Crystal & Functional & Remark & Standard deviation over sites of the Fermi level, counted upwards from the conduction band minimum, at which the ion takes two electrons and parts into a neutral O vacancy and a distant ion (charge +1) [eV] \\
\hline
fluorine incorporated in place of oxygen in an amorphous oxide of In, Ga and Zn in the atomic ratio 5:1:6 & DD-PBE0 & a learned potential made the glass; not checked against measurements; some of the neutral vacancies are shallow in r2SCAN, and may ionise in a larger cell & 0.29 \\